compound	symmetry	lab value	method	remark	E_f [eV per atom]
B2 CoFe	#221	-	RPA@PBEsol	doubtful: it includes the strain energy of another functional's geometry	-0.13
W3NbAl2N2	#156	-	rSCAN	doubtful: it includes the strain energy of another functional's geometry	-0.25
FeAg3	#221	-	DFT (PBEsol)	not the ground state	0.39
Cs2PbF6	#225	-	DFT (LDA)	doubtful: it includes the strain energy of another functional's geometry	-2.59
Cd3Zn2Se3TeS	#8	-	DFT (LDA)	doubtful: it includes the strain energy of another functional's geometry	-0.53
Hf3SeTe5	#156	-	HSE06+D3(BJ)	doubtful: it includes the strain energy of another functional's geometry	-1.05
Fe2Co3Pd4	#12	-	PET-OMat-S (machine-learned potential)	-	0.01
CaCu3Si2	#191	-	SevenNet-0 (machine-learned potential)	-	-0.28
BaCa3Se4	Cmmm	-	DFT (LDA)	doubtful: it includes the strain energy of another functional's geometry	-2.02
GaAs	#10	GaAs (F-43m): formation enthalpy -17 kcal/mol (298 K)	DFT (PBEsol)	-	0.13
MgLu2B6	#194	-	MACE-MPA-0 (machine-learned potential)	-	-0.52
LiSnCl3	#6	-	SOGGA	-	-1.32